DFT results

Calculations on trigonal SSnTe (#156) with LDA (VWN) (remark: doubtful: it includes the strain energy of another functional's geometry) yield a total-energy difference E − E_P2/m of 40.94 meV/atom.